Computed values

crystal; symmetry; case; functional; result
Al2CTe; R3m; -; PBE; E_f 0.03 eV per atom
MoReS2Te2; Imm2; bismuth replacing rhenium, sublattice concentration 1/4; PBEsol; N(E) within ~0.4 eV of EF 0.437 states/eV per atom
InGaAl2O6; Cm; neutral vacancy on the oxygen sublattice (site 3 of 6), 30-atom simulation cell; PBE0@PBE; "calculated max. energy gap near EF 4.175 eV; calculated HOMO-LUMO gap 4.175 eV"
In2SbBi; P4mm; -; PBE+D3(BJ); "lattice parameter along the a axis 4.856 angstrom; c 4.813 angstrom; mass density 8.200 g/cm^3; average distance from each atom to its closest neighbor 3.052 angstrom; average interlayer distance d 4.813 angstrom"